| Crystal | Space group | Functional | Shear modulus [GPa] | Young's modulus [GPa] | Poisson ratio | Density [g/cm³] | Hydrostatic bulk modulus [GPa] | Universal anisotropy index |
|---|---|---|---|---|---|---|---|---|
| Mg3TaRh4 | R-3m | r²SCAN | 80.5 | 206 | 0.28 | 9.22 | 158 | 0.04 |